Simulation summary

At the scalar-relativistic PBE0 level, the Mo + Os system (two neutral atoms in free space) (lowest electronic state found, relative to the separate atoms) (remark: not checked against measurements) shows an interaction energy (0.8 Å apart) of 645.7 eV, an interaction energy (0.9 Å apart) of 380.0 eV and an interaction energy (1 Å apart) of 225.6 eV.
According to HSE06-D3(BJ)//r²SCAN+rVV10, the reaction Ru(tmm)(CO)3 → Ru(tmm)(CO)2* + CO (Ru(tmm)(CO)3 = tricarbonyl(trimethylenemethane)ruthenium) on amorphous Al2O3 with 7.2 F per nm² (1.11 nm² cell) (remark: not checked against measurements; one patch of a glass that a learned potential made; the slab has a lower form) has a reaction energy (from the separated reactants to the adsorbed products) of 0.35 eV, a reaction energy (from the separated reactants to the separated products) of 0.51 eV and a desorption energy of the gaseous product of 0.17 eV.
According to r²SCAN, an O vacancy near the interface of amorphous Al2O3 on amorphous SiO2 (4.4 Å into the amorphous Al2O3 from interface 1, at a site bonded to 3 Al) (remark: one site in one model; shallow levels aren't counted; a lower structure may be missing) has a stable charge with the Fermi level at the VBM of amorphous Al2O3 of 2 e and a stable charge with the Fermi level at the CBM of amorphous Al2O3 of 0.00 e.
According to HSE06-D3(BJ) on r²SCAN+rVV10 geometries, a bilayer of α-In2Se3-type Ga2Se3 (fourfold side up) on α-In2Se3-type Ga2Se3 (fourfold side down) in AbBcA AcBbA stacking (sites lettered from the bottom, anions in capitals) (remark: not checked against measurements; sensitive to the layer spacing, which this method didn't relax) has an energy relative to AbBcA BaCcB stacking of 126.68 meV per unit cell.
According to r²SCAN on HSE06 geometries, the complex formed by an oxygen interstitial and an oxygen interstitial (O_{i}–O_{i}) in monoclinic ZrO2 (charge +1, spin 1/2, about C1 symmetry, nucleus: O with 1 O at 1.36 Å and 3 Zr at 2.22 to 2.83 Å, part of the defect and with the most spin) (remark: in a test radical the isotropic part was over 25% off the all-electron value) has an isotropic ¹⁷O hyperfine coupling a of -71.5 MHz and an axial ¹⁷O hyperfine coupling b (A∥ = a + 2b) of -96.6 MHz.
At the RPBE level, interstitial C at the asymmetric 33.6° grain boundary (-2 -13 5)/(-3 -3 2) (Σ33) in bcc Mo (site ranked 3 of 76 from the most stable by a learned potential, 0.72 solute atoms per nm²) (remark: not checked against measurements) shows a segregation energy from its most stable site in bulk Mo (negative if bound) of -2.03 eV.
According to r²SCAN, an H atom (neighbours Zn at 1.67 Å (which has 3 O), Zn at 1.70 Å (4 O); nearest O at 2.57 and 2.63 Å) at interstitial H (charge 0; as H on metal; nearest metals Zn at 1.7 Å, Zn at 1.7 Å, Zn at 3.3 Å, Ga at 3.4 Å and In at 3.5 Å) in amorphous In-Ga-Zn oxide (In:Ga:Zn = 1:1:4) (remark: a learned potential made the glass; the structure isn't a minimum in HSE06; this form is never the stable one in HSE06) has an isotropic ¹H hyperfine coupling of 432 MHz, a principal ¹H hyperfine value (smallest in size) of 430 MHz, a principal ¹H hyperfine value (middle in size) of 431 MHz and a principal ¹H hyperfine value (largest in size) of 433 MHz.
At the r²SCAN level, an O atom (bonded to 1 Ga and 3 Zn; 2.79 Å from the defect) at interstitial H (charge -1; as H on metal; nearest metals Zn at 1.7 Å, Ga at 1.7 Å, Zn at 3.1 Å, Ga at 3.2 Å and Zn at 3.2 Å) in a-GaZnO (Ga:Zn = 5:1) (remark: not checked against measurements; a learned potential made the glass; usually not the lowest form at this charge; includes a lasting rearrangement of the glass; without the cell's charged background, about 0.2 eV higher per unit of positive charge; with the core hole its sign may differ) shows an initial-state O 1s binding-energy shift (relative to its element's mean in the defect-free film) of -0.53 eV and an initial-state O 1s binding-energy shift (relative to the same atom without the defect) of -0.07 eV.
At the transition-state theory on rev-vdW-DF2//r²SCAN+rVV10 level, the reaction Ge2H6(g) → GeH3* + GeH3* (dissociative adsorption; GeH3 goes to the Si atom and GeH3 to the Ge atom) at the two atoms of one dimer (bare Si and bare Ge) on otherwise H-covered Si(001)-2×1 (2.36 nm² cell) (remark: r2SCAN+rVV10 missed its lab check on barriers; a lower path may exist) shows a log10 of the rate of crossing the barrier in s⁻¹ (from the gas at 1 Torr, per free site, 400 °C) of 0.1, a log10 of the rate of crossing the barrier in s⁻¹ (from the gas at 1 Torr, per free site, 600 °C) of 0.5, a log10 of the rate of crossing the barrier in s⁻¹ (from the gas at 1 Torr, per free site, 800 °C) of 0.9, a log10 of the rate of crossing the barrier in s⁻¹ (from the gas at 1 Torr, per free site, 1000 °C) of 1.1, a log10 of the rate constant of crossing the barrier in s⁻¹ (from the adsorbed state, 400 °C) of 7.8 and a log10 of the rate constant of crossing the barrier in s⁻¹ (from the adsorbed state, 600 °C) of 8.9.
According to a collision-limit estimate on ωB97M(2)//PBE0-D3(BJ), the gas-phase reaction [In(NMe2)3]2 → 2 In(NMe2)3 (remark: not checked against measurements) has a log10 of an upper bound on the high-pressure rate constant in s⁻¹ (200 °C) of -1.9, a log10 of an upper bound on the high-pressure rate constant in s⁻¹ (300 °C) of 1.9 and a log10 of an upper bound on the high-pressure rate constant in s⁻¹ (400 °C) of 4.6.
At the r²SCAN+rVV10 level, the reaction SiCl2(g) + Cl* → SiCl3* (insertion in a surface bond) at a surface Si atom that is rebonded to a step on Cl-terminated Si(001)-(2×1) stepped surface whose SB step edges are rebonded (4.73 nm² cell) (remark: not checked against measurements) shows an adsorption energy before reaction (negative if bound) of -0.76 eV and a reaction energy (from the separated reactants to the product) of -2.06 eV.
According to DD-RSH-CAM, substitutional molybdenum (MoGe) in diamond-cubic Ge (#227) has a distance from the Mo atom to its nearest neighbour, Ge (charge 0) of 2.47 Å, a displacement of the Mo atom from the lattice site (charge 0) of 0.17 Å, a distance from the Mo atom to its nearest neighbour, Ge (charge -1) of 2.46 Å and a displacement of the Mo atom from the lattice site (charge -1) of 0.03 Å.